- UPtSn in P-62m, +1.5% uniaxial strain along [1-100], other dimensions held: hybrid DFT (HSE06) calculated band gap 0.00 eV
- TaB2F8 in C2/m: DFT-LDA (remark: doubtful: the cells may be in different spin or electronic states, so their differences needn't come from the stated change) calculated band gap 0.00 eV
- Zn4InGaO7 in P63/mmc: hybrid DFT (HSE06) calculated band gap 2.75 eV; vs experiment: Zn4InGaO7 (amorphous): optical gap 2.85 eV (298 K, nominal target composition, film Zn content differs, Tauc plot)
- Mn₃Co₄Pt in P-4m2, tetragonal, +1.5% shear strain between [100] and [001]: DFT (PBEsol) (remark: doubtful) calculated band gap 0.00 eV
- Ba₆FeCoC₈ in P-1, triclinic: DFT (PBEsol) calculated band gap 0.00 eV
- AgC₂S₂O₆F₆ in P-1, triclinic: PBEsol+D3(BJ) calculated band gap 0.00 eV
- Sc₂Bi₂Sb₂Te₉ in Cm, monoclinic, at 2 GPa: DFT-LDA calculated band gap 0.47 eV
- C₆H₄Se₄ in P2₁/c, monoclinic: M08-HX calculated band gap 4.35 eV
- Ti₂CN in C2/m, monoclinic, -3% uniaxial strain along [100]: DFT (PBEsol) calculated band gap 0.00 eV
- beta-PbO, +1.6% uniaxial strain along [001]: r2SCAN+D3(BJ) calculated band gap 2.42 eV; vs experiment: unstrained PbO (massicot, Pbcm): band gap 2.8 eV
- TaW₅Cr in Fmm2, orthorhombic: hybrid DFT (HSE06) calculated band gap 0.00 eV
- Sn2SeTe in Pmn21: HSEsol calculated band gap 0.75 eV
- Ca₂TaCo₄Si₃ in P-4m2, tetragonal, on the lattice of Ca2TaIr4Si3: hybrid DFT (HSE06) calculated band gap 0.00 eV
- H₂TeNF₅ in P2₁, monoclinic: HSE06+D3(BJ) calculated band gap 4.55 eV
- La₂Cu₃AlSn₄ in P-4m2, tetragonal: hybrid DFT (HSE06) calculated band gap 0.00 eV
- YCoIn₅ in P4/mmm, tetragonal: hybrid DFT (HSE06) calculated band gap 0.00 eV